Calculated properties

Calculations on the reaction O-H* + Hf(NMe2)4 → O-Hf(NMe2)3* + HNMe2 (Hf(NMe2)4 = tetrakis(dimethylamido)hafnium) at a full inhibitor layer of 3-hexyne (bound by hexyne + H* → C6H11*; 2.8 per nm²), less one molecule per cell, on wz-CoO(0001) with 5.7 bridging OH nm⁻², as a model of the native oxide on cobalt (A = 1.40 nm² per cell) with HSE06-D3(BJ)//r²SCAN+rVV10 (remark: not checked against measurements) yield an energy change of reaction from isolated reactants to adsorbed products of -1.66 eV. Calculations on the reaction SiCl4 → SiCl3* + Cl* (opening one of the surface's Si-Ge bonds) on Si0.5Ge0.5(100)-(2×1), with one Cl on each dimer atom (1.22 nm² cell) with rev-vdW-DF2//r²SCAN+rVV10 (remark: not checked against measurements; one random arrangement of the alloy) yield an energy change of reaction from isolated reactants to adsorbed products of 1.27 eV. With optB88-vdW//r²SCAN+rVV10, we obtain for the reaction Mn(EtCp)2 → Mn(EtCp)* + EtCp* (Mn(EtCp)2 = bis(ethylcyclopentadienyl)manganese) on clean copper (111) surface (A = 0.88 nm² per cell) (remark: not checked against measurements; the gas's spin state is unsure) an energy change of reaction from isolated reactants to adsorbed products of -2.31 eV. With optB88-vdW//r²SCAN+rVV10, we obtain for the reaction [C2H5S]* + Mo(CO)6 → [C2H5S]Mo(CO)5* + CO at a full inhibitor layer of diethyl sulfide (bound by Et2S → C2H5S* + C2H5*; 2.2 per nm²), less one molecule per cell, on pristine TiN(100) (A = 1.78 nm² per cell) (remark: not checked against measurements) an energy change of reaction from isolated reactants to adsorbed products of -0.62 eV and a reaction energy from the separated reactants to the separated products of -0.57 eV. Calculations on the reaction MoO2Cl2 → MoOCl2* + O* at a full inhibitor layer of butanethiol (bound by BuSH → C4H9S* + ½ H2; 6.1 per nm²), less one molecule per cell, on clean tungsten (110) surface (A = 1.48 nm² per cell) with r²SCAN+rVV10 (remark: not checked against measurements; the reference layer relaxed to a lower form) yield an energy change of reaction from isolated reactants to adsorbed products of -4.54 eV. Calculations on the reaction MoOCl4 → MoCl4* + O* on clean ruthenium (0001) surface (A = 1.01 nm² per cell) with rev-vdW-DF2//r²SCAN+rVV10 (remark: not checked against measurements) yield a ΔEr for forming the adsorbed products from the non-interacting reactants, with the surface annealed of -4.53 eV. Calculations on the reaction MoF6 → MoF5* + F* at a full inhibitor layer of 3-hexyne (bound by hexyne → C6H9* + ½ H2; 3.3 per nm²) on clean molybdenum (110) surface (A = 1.54 nm² per cell) with optB88-vdW//r²SCAN+rVV10 (remark: not checked against measurements) yield an energy change of reaction from isolated reactants to adsorbed products of -1.80 eV. With rev-vdW-DF2//r²SCAN+rVV10, we obtain for the reaction O-H* + MoCl5 → O-MoCl4* + HCl at a full inhibitor layer of (dimethylamino)dimethyl(3,3,3-trifluoropropyl)silane (bound by SiMe2(C2H4CF3)(NMe2) + H* → SiC5H10F3* + C2H7N; 1.8 per nm²) on amorphous Al2O3 with 7.2 OH/nm² (A = 1.11 nm² per cell) (remark: not checked against measurements; one patch of a glass that a learned potential made; the slab has a lower form) an energy change of reaction from isolated reactants to adsorbed products of -0.40 eV and a reaction energy from the separated reactants to the separated products of -0.07 eV. With HSE06-D3(BJ)//r²SCAN+rVV10, we obtain for the reaction F* + Hf(OtBu)4 → OtBu* + HfF(OtBu)3 (Hf(OtBu)4 = tetrakis(tert-butoxo)hafnium) on amorphous Si3N4 slab terminated by F (4.3 per nm²) and NH (4.3 per nm²) (A = 1.16 nm² per cell) (remark: not checked against measurements; its edge-sharing tetrahedra may be unusually reactive; one patch of a glass that a learned potential made; the slab has a lower form) an energy change of reaction from isolated reactants to adsorbed products of -1.77 eV, a reaction energy from the separated reactants to the separated products of -0.34 eV and a reaction energy for desorption of the gaseous product of 1.43 eV. With rev-vdW-DF2//r²SCAN+rVV10, we obtain for the reaction MoCl5 → MoCl4* + Cl* at a full inhibitor layer of ethanol (bound by EtOH → C2H5O* + H*; 5.1 per nm²) on clean C54-TiSi2(001) (A = 1.57 nm² per cell) (remark: not checked against measurements; the inhibitors move aside, over an unknown barrier; the slab has a lower form) an energy change of reaction from isolated reactants to adsorbed products of -1.74 eV. Calculations on the reaction Hf(NEtMe)4 → Hf(NEtMe)3* + NEtMe* (Hf(NEtMe)4 = tetrakis(ethylmethylamido)hafnium) on amorphous HfO2 with 6.7 OH/nm² (A = 1.19 nm² per cell) with rev-vdW-DF2//r²SCAN+rVV10 (remark: not checked against measurements; one patch of a glass that a learned potential made) yield an energy change of reaction from isolated reactants to adsorbed products of -0.48 eV. Calculations on the reaction Ru(tmm)(CO)3 → Ru(tmm)(CO)2* + CO (Ru(tmm)(CO)3 = tricarbonyl(trimethylenemethane)ruthenium) at a full inhibitor layer of (dimethylamino)trimethylsilane (bound by SiMe3(NMe2) + H* → SiC3H9* + C2H7N; 3.4 per nm²), less one molecule per cell, on Si(100)-2×1 fully covered by H–Si–Si–OH dimers with the same orientation along the row (A = 1.18 nm² per cell) with optB88-vdW//r²SCAN+rVV10 (remark: not checked against measurements) yield an energy change of reaction from isolated reactants to adsorbed products of 0.91 eV and a reaction energy from the separated reactants to the separated products of 0.94 eV. With ωB97M-V//r²SCAN+rVV10, we obtain for the reaction Mo(CO)6 → Mo(CO)5* + CO at a full inhibitor layer of octylphosphonic acid (bound by OctPO3H2 + OH* → PC8H18O3* + H2O; 4.1 per nm²), less one molecule per cell, on amorphous SiO2 with 4.1 OH/nm² (A = 1.45 nm² per cell) (remark: not checked against measurements; one patch of a glass that a learned potential made; the reference layer relaxed to a lower form; the slab has a lower form) an energy change of reaction from isolated reactants to adsorbed products of 0.65 eV. Calculations on the reaction Mo(PhEt)(PhEt·H)* + H2 → Mo(PhEt·H)(H2)* + PhEt (with the co-reactant's H-H bond parted) on amorphous TiO2 surface with an OH density of 4.1 nm⁻² and chemisorbed O-Mo(PhEt)(PhEt·H)* formed when Mo(PhEt)2 reacts at O-H* with H transferred to one ethylbenzene ligand (A = 1.46 nm² per cell) with HSE06-D3(BJ)//r²SCAN+rVV10 (remark: not checked against measurements; one patch of a glass that a learned potential made; the precursor's own reaction is doubtful) yield a reaction energy from the separated reactants to the separated products of 1.00 eV. Calculations on the reaction C4H9S* + H2O → BuSH + OH* at a full inhibitor layer of butanethiol (bound by BuSH + OH* → C4H9S* + H2O; 3.8 per nm²) on non-crystalline RuO2 skin on Ru(0001) carrying 3.8 OH groups per nm² (native oxide of ruthenium, modelled) (A = 1.57 nm² per cell) with RPBE//r²SCAN+rVV10 (remark: r2SCAN+rVV10 missed its lab check on layers' densities and losses; its electronic state is in doubt; one patch of a glass that a learned potential made) yield an energy change of reaction from isolated reactants to adsorbed products of 1.68 eV, a reaction energy from the separated reactants to the separated products of 0.47 eV and a reaction energy for desorption of the gaseous product of -1.21 eV. With r²SCAN+rVV10, we obtain for the reaction MoF6 → MoF5* + F* on clean rhodium (111) surface (A = 0.99 nm² per cell) (remark: not checked against measurements; r2SCAN+rVV10's magnetism here may be an artefact) a ΔEr for forming the adsorbed products from the non-interacting reactants, with the surface annealed of -1.44 eV. Calculations on the reaction MoO2Cl2 → MoO2Cl* + Cl* at a full inhibitor layer of aniline (bound by aniline → C6H6N* + ½ H2; 3.4 per nm²), less one molecule per cell, on pristine W-terminated WC(0001) surface (A = 0.88 nm² per cell) with optB88-vdW//r²SCAN+rVV10 (remark: not checked against measurements; the layer has a lower form) yield an energy change of reaction from isolated reactants to adsorbed products of -4.91 eV. Calculations on the reaction Ru(acac)2(CO)2 → Ru(acac)2(CO)* + CO* (Ru(acac)2(CO)2 = bis(acetylacetonato)dicarbonylruthenium) on clean cobalt (0001) surface (A = 1.47 nm² per cell) with optB88-vdW//r²SCAN+rVV10 (remark: not checked against measurements) yield an energy change of reaction from isolated reactants to adsorbed products of -2.80 eV. Calculations on the reaction HfCp(NMe2)3 → Hf(NMe2)3* + C5H5* (HfCp(NMe2)3 = (cyclopentadienyl)tris(dimethylamido)hafnium) on pristine TiC(100) (A = 1.21 nm² per cell) with r²SCAN+rVV10 (remark: not checked against measurements) yield a ΔEr for forming the adsorbed products from the non-interacting reactants, with the surface annealed of -1.02 eV. Calculations on the reaction Ru(EtCp)* + H2 → RuH* + EtCpH on amorphous WO3 with 4.1 OH per nm² (a model of tungsten's native oxide), carrying the product of O-H* + Ru(EtCp)(NC4H4) → O-Ru(EtCp)* + pyrrole (A = 1.46 nm² per cell) with HSE06-D3(BJ)//r²SCAN+rVV10 (remark: not checked against measurements; a structure isn't fully relaxed; one patch of a glass that a learned potential made; the reference surface relaxed to a lower form) yield a reaction energy from the separated reactants to the separated products of 3.56 eV and a reaction energy for desorption of the gaseous product of 3.32 eV. Calculations on the reaction Hf(MeCp)2Me(OMe) → Hf(MeCp)2(OMe)* + Me* (Hf(MeCp)2Me(OMe) = methoxo(methyl)bis(methylcyclopentadienyl)hafnium) on pristine NiAl(110) (A = 0.92 nm² per cell) with r²SCAN+rVV10 (remark: not checked against measurements) yield a ΔEr for forming the adsorbed products from the non-interacting reactants, with the surface annealed of -0.87 eV.